Calculated properties

Compound, Symmetry, Case, Theory, Remark, Result
Pt5Pd3Fe, No. 44, ferromagnetically ordered, DFT-PBEsol, -, calculated energy band gap 0.00 eV
W2Ti, No. 194, -, DFT-PBEsol, -, "single-crystal elastic constant C33 351.7 GPa; single-crystal elastic constant C44 62.28 GPa; Poisson's ratio ν_H in the Hill approximation 0.338; speed of sound (longitudinal, polycrystalline) 4.993 km s⁻¹; speed of sound (shear waves, polycrystal) 2.471 km s⁻¹; θ_D^el 321.7 K"
TiHfMgO5, No. 36, biaxially strained by +2.4% in the (001) plane, DFT-PBEsol, -, cell volume per atom 12.6 A^3/atom
Ba2CN2Cl2, C2/m, -, MACE-MPA-0 (machine-learned potential), -, cell volume per atom 25.4 A^3/atom
Hg2Pb3S4Se, No. 119, -, DFT (LDA), doubtful, effective mass of electrons 0.81 m_0
Tl4Sc2InLuSe8, No. 12, at 1 GPa, DFT-r2SCAN, -, a-axis lattice constant 13.84 Å; b 7.981 Å; lattice constant c 8.959 Å; crystallographic density D_x 7.165 g/cm³; ⟨d_NN⟩ 2.876 Å; shortest bond length from Se to its first coordination sphere 2.736 Å
Hf4Si2GeZn, No. 187, -, HISS, -, cell volume per atom 19.8 A^3/atom
MgEuSb, No. 139, -, DFT-PBEsol, -, cell volume per atom 26.6 A^3/atom
Hg8Te3Se5, Cm, -, DFT-HSE06, -, calculated energy band gap 0.43 eV
BaSr4Mg4, I4/mmm, -, SevenNet-l3i5 (machine-learned potential), doubtful: it relaxed to a cell whose proportions differ from the given one's by over 8%; without LO-TO splitting, ω_max(Γ) 154 cm^-1
La2MgN, No. 194, -, AM05, doubtful, density of electronic states g(E) within roughly 0.2 eV on either side of the Fermi level 0.863 states/eV per atom
Ni3Cu3Mo4, No. 156, lattice fixed to that of Mo4Ru3Ni3, DFT-PBEsol, -, ⟨d_NN⟩ 2.564 Å; mean distance d_avg of the 12 nearest atoms from the Cu site 2.641 Å
Cd6Zn4SeSTe8, No. 1, -, DFT-r2SCAN, -, effective mass of electrons 0.10 m_0
Rh6PdCu, C2/m, -, DFT-PBEsol, -, lowest optical phonon frequency at Γ (imaginary shown as negative) 120.5 cm^-1
SnGaPt6, No. 225, at 6 GPa, DFT-r2SCAN, -, a-axis lattice constant 7.881 Å; crystallographic density D_x 18.44 g/cm³; ⟨d_NN⟩ 2.786 Å; shortest bond length from Pt to its first coordination sphere 2.786 Å; longest Pt–X distance (X = first-shell neighbor) 2.786 Å; volumetric change -2.396 %
Ni10Pd4CoFe, No. 12, "+1% strain along the [010] axis, no transverse cell relaxation", DFT-HSE06, -, calculated energy band gap 0.00 eV